Computed values

compound & space group & case & functional & remark & result & expt. \\
\hline
BiSb$_3$Te$_6$ & R3m & - & LDA & doubtful: it includes the strain energy of another functional's geometry & enthalpy of formation -0.14 eV atom⁻¹ & - \\
AlWN$_2$ & P$\bar{3}$m1 & - & GGA-PBEsol & - & density ρ 10.82 g/cc; mean NN distance 2.057 angstrom; a-axis length 2.818 angstrom; c 5.328 angstrom; average Al-site bond length (6 nearest neighbors) 2.007 angstrom & - \\
Hg$_3$Ni$_2$Sb$_3$ & Pn$\bar{3}$m & - & GGA-PBE & - & largest atomic spin magnetic moment 0.000 μ_B & - \\
Pb4SSeTe2 & R3m, No. 160 & - & PET-OMAD-S (machine-learned potential) & without LO-TO splitting & highest optical phonon frequency at Γ 225 cm⁻¹ & - \\
HfZrO$_4$ (hafnium zirconate) & P$\bar{4}$m2 & strained +1.2% in shear between [001] and [110] & GGA-PBEsol & - & static dielectric constant κ 54.5 & Hf0.5Zr0.5O2 (alloy, mixed orthorhombic/tetragonal): static permittivity = 61 (298 K, 10 nm ALD film, oxygen-deficient (0.1 s ozone dose), 1 kHz, zero bias, small-signal capacitance) \\
CrVBi$_2$ & P$\bar{3}$m1 & - & WC & - & electronic DOS in a window of about ±0.2 eV centered on the Fermi energy 0.790 states/eV per atom; spin polarization near E$_F$ 63.50 %; largest atomic spin magnetic moment 3.451 μ_B & - \\
TlGa$_3$AlAs$_5$ & R3m & - & WC & doubtful: it includes the strain energy of another functional's geometry & enthalpy of formation -0.21 eV atom⁻¹ & - \\
PtNi$_3$GeSi$_3$ & Pm & under biaxial strain of +2% in the (010) plane & GGA-PBE & - & a-axis length 5.449 angstrom; unit cell dimension b 3.356 angstrom; c 5.954 angstrom; density ρ 8.054 g/cc; mean NN distance 2.356 angstrom; distance from platinum to the closest atom in its first coordination shell 2.398 angstrom & - \\
InAl$_2$GaS$_6$ & Cm & - & HSE06@PBE & - & calculated direct gap E$_g$,dir 1.867 eV & - \\
Ta$_2$MoHg & Fm$\bar{3}$m & - & LDA & - & volume per atom 17.1 Å³ per atom & - \\
La$_2$O$_3$ (lanthanum(III) oxide) & P6/mmm & starting from the P321 structure & GW (G0W0@PBE) & - & calculated direct gap E$_g$,dir 2.998 eV & La2O3 (C-form, Ia-3): optical gap = 5.6 eV (film, onset of strong absorption, UV absorption edge) \\
WNbCrN3 & R32 & - & GGA-PBEsol & - & volume per atom 9.7 Å³ per atom & - \\
SnPF & P$\bar{6}$m2 & - & GGA-PBEsol & - & electronic DOS in a window of about ±0.2 eV centered on the Fermi energy 0.321 states/eV per atom; average band velocity magnitude at E$_F$ 7.866 10⁵ m/s & - \\
Ga$_2$AlP$_3$ & P3m1 & P3m1 configuration, 33% heteroatomic pairs & GGA-PBEsol & - & a-axis length 3.841 angstrom; c 18.99 angstrom; density ρ 3.551 g/cc; mean NN distance 2.356 angstrom & - \\
Ba$_2$Si (dibarium silicide) & Fm$\bar{3}$m & - & SevenNet-l3i5 (machine-learned potential) & - & longitudinal wave velocity of the polycrystalline aggregate 3.053 km s⁻¹; transverse wave speed c$_T$ in a polycrystalline solid 1.499 km s⁻¹; elastic-constant Debye temperature T$_D$ 142.1 K & - \\
LaNiGa$_2$ & Cmmm & under an applied pressure of 9 GPa & r²SCAN & - & calculated band gap E$_g$ 0.00 eV & - \\